First-principles data

GeTeSe4 (P21/m) / r²SCAN+rVV10 / atomic volume: 27.9 Å^3/atom
Ba1 O5 Ru1 Sn1 (R3m) / r²SCAN / atomic volume: 12.8 Å^3/atom